Calculated properties

Task: estimate the DFT-HSE06 result for Hf2ZrO3 in P-62m.
Answer: theoretical min. direct gap 0.41 eV

Task: estimate the r2SCAN+rVV10 with HSE06 band edges result for an Au (100)/rhombohedral Al2O3 (0001) Schottky contact, coincidence cell 4 (remark: this method failed a lab check: a barrier's change between two metals on one substrate).
Answer: n-type SBH 5.95 eV and p-type SBH 2.25 eV
In experiments on Au on Al2O3 (amorphous), the Schottky barrier for electrons is 4.1 eV (ALD film on (100) Si, not crystallized, internal photoemission).